DFT results

| compound | symmetry | system | theory | lowest ω_opt(Γ) (< 0 if imaginary) [cm⁻¹] |
|---|---|---|---|---|
| ReO3-type WO3 | - | -3% uniaxial strain along [110], other dimensions held | MACE-MPA-0 (machine-learned potential) | -128.1 |
| rhombohedral LiSbOSe | R3m | - | SevenNet-l3i5 (machine-learned potential) | -199.8 |
| wurtzite AgBr | P63mc | - | PBEsol | 19.20 |
| rhombohedral ScTlSe2 | R-3m | -1.2% uniaxial strain along [0001] | PBE | 44.93 |
| rhombohedral CdPbSSe | R3m | - | PET-OMat-S+D3(BJ) (machine-learned potential) | 14.29 |
| wurtzite SiGe | P63mc | +1.2% biaxial strain in the (0001) plane | LDA | 71.96 |
| cubic TlPbI3 | Pm-3m | at 2 GPa | rVV10 | -41.11 |
| AgO4I | I-42m | -0.5% biaxial strain in the (001) plane | PBE+D3(BJ) | 71.86 |
| zinc-blende GaP | - | -1% uniaxial strain along [110] | GFN1-xTB (tight binding) | 300.6 |
| monoclinic PtCu2NiSi4 | Pm | - | PET-OMat-S (machine-learned potential) | 84.35 |
| tetragonal CaCu2P2 | I4/mmm | on the lattice of CaPd2P2 | PBEsol | -77.03 |
| cubic AlGa3P4 | P-43m | - | GFN1-xTB (tight binding) | 90.58 |